{"formula": "GaSF", "case": "neutral S vacancy in a sheet, 48-atom cell, from the pure elements", "xc": "r2SCAN+D3(BJ)", "defect formation energy [eV]": 3.6}
{"formula": "triclinic Mo5Nb5Si6", "sg": "P1, no. 1", "case": "neutral N in an interstitial position, 32-atom cell, chemical potentials of the pure elements", "xc": "r2SCAN+SOC", "remark": "doubtful: it includes the strain energy of another functional's geometry", "defect formation energy [eV]": 0.9}
{"formula": "Zr3IrGa5", "sg": "P31m", "case": "neutral Ir-on-Zr antisite, 27-atom cell, from the pure elements", "xc": "PBEsol", "defect formation energy [eV]": 2.4}
{"formula": "cubic Laves phase Fe2Zr", "case": "neutral Zr vacancy, 24-atom simulation cell, Fe-rich chemical potentials", "xc": "r2SCAN", "defect formation energy [eV]": 2.7}
{"formula": "rhombohedral Co9WNb2", "sg": "R3m, no. 160", "case": "neutral Co vacancy (site 3 of 3), 36-atom cell, chemical potentials of the pure elements", "xc": "r2SCAN", "defect formation energy [eV]": 1.8}
{"formula": "hexagonal InHf4N3", "sg": "P63/mmc, no. 194", "case": "neutral H in an interstitial position, 48-atom cell, chemical potentials of the pure elements", "xc": "OFR2", "remark": "doubtful: it includes the strain energy of another functional's geometry", "defect formation energy [eV]": 0.1}
{"formula": "HfSeHBr", "case": "neutral Se vacancy in a sheet, 36-atom cell, chemical potentials of the pure elements", "xc": "r2SCAN", "defect formation energy [eV]": 3.3}
{"formula": "tetragonal PtIr9W2", "sg": "P4/mmm, no. 123", "case": "neutral Ir antisite on the Pt site, 48-atom cell, chemical potentials of the pure elements", "xc": "PET-MAD-S 1.6 (machine-learned potential)", "defect formation energy [eV]": 0.2}
{"formula": "tetragonal Y2SiSe", "sg": "P4/mmm, no. 123", "case": "neutral B in an interstitial position, 32-atom cell, chemical potentials of the pure elements", "xc": "r2SCAN", "remark": "doubtful: it includes the strain energy of another functional's geometry", "defect formation energy [eV]": 1.6}
{"formula": "tetragonal Bi2AuY", "sg": "P4/mmm, no. 123", "case": "neutral Au antisite on the Y site, 32-atom cell, chemical potentials of the pure elements", "xc": "PBEsol", "defect formation energy [eV]": 2.7}
{"formula": "Ga6AlAs5Sb2", "sg": "I-4m2", "case": "neutral As-on-Sb antisite, 28-atom cell, from the pure elements", "xc": "HSE06", "remark": "doubtful: it includes the strain energy of another functional's geometry", "defect formation energy [eV]": -0.7}
{"formula": "monoclinic CoBaS2O8", "sg": "C2/m, no. 12", "case": "neutral He in an interstitial position, 36-atom cell, chemical potentials of the pure elements", "xc": "vdW-DF2", "remark": "doubtful: it includes the strain energy of another functional's geometry", "defect formation energy [eV]": 0.2}